Within r²SCAN+SOC, half-Heusler HfRhAs is found to have an electron band mass of 0.23 m₀.
Cd2Be4Se5S (P1) was studied in MS0, where its electron band mass equals 0.27 m₀.
An ultrathin sheet of At2Br (C2) (thickness of 2 layers) was studied in rVV10, where its electron band mass equals 0.66 m₀.
BiAlTe3 (P21/m) was studied in DFT-HSE06, where its electron band mass equals 0.24 m₀.
Sr4As2ClBr (P2/m) was studied in DFT-r2SCAN (remark: doubtful), where its electron band mass equals 0.44 m₀.
Within rev-vdW-DF2, Ge6TeSeS4 (Cm) is found to have an electron band mass of 0.25 m₀.
Within HSE03, Mg2NiBr6 (C2/m) (remark: doubtful) is found to have an electron band mass of 2.01 m₀.
LiH4AsCO3 (P21/c) was studied in DFT-PBEsol, where its electron band mass equals 0.56 m₀.
Within GAM, CaIn2Te3S (C2) (remark: doubtful) is found to have an electron band mass of 0.32 m₀.
Within TM, LaHfSbO6 (P312) is found to have an electron band mass of 0.50 m₀.
Within DFT-HSE06, Cs2FeF4 (I4/mmm) is found to have an electron band mass of 0.45 m₀.
Within DFT-PBEsol, InGaAl4Sb6 (Cm) is found to have an electron band mass of 0.06 m₀.
An ultrathin sheet of SrH2S2 (P-3m1) (1L nanosheet) was studied in HSEsol, where its electron band mass equals 0.52 m₀.
Within GLLB-SC, Sr2Pb4TeSe5 (C2) (remark: doubtful) is found to have an electron band mass of 0.25 m₀.
RbNa2H3 (Immm) was studied in DFT-PBEsol (remark: doubtful), where its electron band mass equals 0.64 m₀.
YInCu2Sn2S6 (C2) was studied in DFT-PBEsol, where its electron band mass equals 0.47 m₀.
Within DFT-PBEsol, Na3Ba3PBi2 (P-62m) is found to have an electron band mass of 0.14 m₀.
CuIrS2 (P21/m) was studied in vdW-DF2, where its electron band mass equals 0.38 m₀.
CuNbO3 (R-3) was studied in DFT-PBEsol (remark: doubtful), where its electron band mass equals 2.16 m₀.
A sheet of PtS2 (R-3m) (1 layer) was studied in TASK (remark: doubtful), where its electron band mass equals 0.43 m₀.
Within rVV10, a sheet of MgBi2Te4 (R-3m) (1 layer) is found to have an electron band mass of 0.10 m₀.
LiYI4 (P2/m) was studied in mTASK (remark: doubtful), where its electron band mass equals 0.92 m₀.
LuSc2CuO6 (P-1) was studied in DFT-PBEsol (remark: doubtful), where its electron band mass equals 1.63 m₀.
Within DFT-r2SCAN, Ra2PbTeO6 (Fm-3m) is found to have an electron band mass of 0.37 m₀.
Within DFT-r2SCAN, Cs2ScCoBr6 (P-3m1) is found to have an electron band mass of 0.87 m₀.
Within DFT-r2SCAN, Pb12S10TeSe (C2/m) (remark: doubtful) is found to have an electron band mass of 0.17 m₀.
Within GLLB-SC, Mg4SeTe3 (Amm2) is found to have an electron band mass of 0.26 m₀.
InSeO3F (P-1) was studied in WC, where its electron band mass equals 0.67 m₀.
Within DFT-HSE06, Rb2TeBr4I2 (I4/m) is found to have an electron band mass of 0.57 m₀.
Within HISS, BiAsS3 (Pnma) is found to have an electron band mass of 0.26 m₀.
Zn4SSePoTe (I-4) was studied in DFT-HSE06, where its electron band mass equals 0.12 m₀.
Mg4ZnCd3Te8 (C2) was studied in DFT-HSE06, where its electron band mass equals 0.15 m₀.